r2SCAN meta-GGA gives a MgGeO<sub>2</sub>(001) slab in #62 (film 15.1 angstroms in thickness) an ionization potential (IP) of 5.44 eV.
DFT (PBEsol) predicts that PdPtTe<sub>2</sub>Se<sub>2</sub> in #6 has an electronic DOS in a window of about ±0.4 eV centered on the Fermi energy of 0.387 states/eV per atom.